We ran HSE06 on r²SCAN geometries on an O atom (bonded to 1 In and 2 Ga; 3.91 Å from the defect) at an O vacancy (charge +2; the missing O was bonded to 3 Ga; nearest metals Ga at 2.1 Å, Ga at 2.3 Å, Ga at 2.7 Å, Ga at 2.7 Å and Ga at 3.8 Å) in amorphous In-Ga-O with In:Ga = 1:5 (remark: such values missed their lab check; a learned potential made the glass) and found that its ¹⁷O NMR quadrupolar coupling parameter C_Q is 5.50 MHz.
When a Si-on-C antisite in 3C-CSi (No. 216) (3C polytype, charge +1, spin 1/2, about Cs symmetry, nucleus: C with 4 Si at 1.85 to 1.90 Å, 3.18 Å from the atom with the most spin) is calculated with r²SCAN on HSE06 geometries (remark: in a test radical the isotropic part was over 25% off the all-electron value), the isotropic ¹³C hyperfine coupling constant is 12.6 MHz and the anisotropic ¹³C HFC A_aniso (A∥ = A_iso + 2A_aniso) is 6.39 MHz.
We ran rev-vdW-DF2 on atomic O adsorbed on Si-terminated IrSi(011) (axes b < a < c) precovered with 15.3 Si per nm² (periodic surface cell of 1.57 square nanometres) (remark: the layer is metastable) and found that its shortest adsorbate-to-substrate O–Si bond distance is 1.69 angstrom.
We ran optB88-vdW on rev-vdW-DF2 geometries on an ordered monolayer of the alkyne C6H10 (Si-H* + R-C≡CH → Si-CH=CHR*, R = butyl) on Si(110):H (1 H per topmost Si) (coverage 3.19 molecules nm⁻², 2 per surface cell) (remark: this kind of calculation missed its lab check; such changes were mostly too negative) and found that its ΔWF upon coating (vacuum-level offset, band bending not included) is -0.75 eV.
We ran HSE06+D3(BJ)//r²SCAN+rVV10 on a 6-atom Co cluster on bare hexagonal La2O3(0001) (lowest form found, unreacted with the surface) (remark: the same calculation in r2SCAN+rVV10 missed its lab check) and found that its −E_form per atom of the adsorbed cluster, relative to isolated adatoms (positive = stable) is 1.01 eV, its per-atom atomisation energy of the adsorbed cluster into gas-phase atoms, leaving the clean slab is 2.38 eV and its binding energy relative to separate adsorbed clusters of 4 and 2 atoms (positive if bound) is 1.77 eV.
We ran HSE06 on an Os dopant on a Zr site in monoclinic O₂Zr (No. 14) (charge -1, spin 1/2, about C1 symmetry, nucleus: Os with 6 O at 2.01 to 2.21 Å, part of the defect and with the most spin) (remark: transition-metal guests' couplings missed their lab check; much of the isotropic part may be the PAW potential's error; the PAW potential made test molecules' isotropic parts too large; the orbital term is left out, and may be large; the isotropic part lacks core polarization; in a test radical the isotropic part was over 25% off the all-electron value) and found that its isotropic part of the ¹⁸⁹Os hyperfine tensor is -242 MHz.
When an In atom (bonded to 5 O; 3.11 Å from the defect) at an O vacancy (charge 0; the missing O was bonded to 2 In and 1 Zn; nearest metals In at 1.7 Å, In at 2.2 Å, Zn at 2.4 Å, In at 3.0 Å and In at 3.1 Å) in amorphous In-Ga-Zn oxide (In:Ga:Zn = 2:1:3) is calculated with HSE06 on r²SCAN geometries (remark: such values missed their lab check, which had only other elements; a learned potential made the glass), the ¹¹⁵In NMR quadrupolar coupling parameter C_Q is -309 MHz.
We ran r²SCAN on an Al–Al defect pair (Al(C)–Al(C)) in cubic C (No. 227) (lowest formation energy configuration for each q) (remark: the pair may not be bound) and found that its lowest principal value of the force dipole tensor at defect charge q = -1, Fermi level at the top of the valence band (positive when it dilates the crystal) is 36.5 eV, its middle of the three eigenvalues of the elastic dipole P, charge state q = -1, Fermi level pinned at the VBM, P > 0 for expansion is 56.5 eV and its maximum eigenvalue of the elastic dipole tensor Pij for q = -1 and EF = E_VBM (positive = expansive) is 60.0 eV.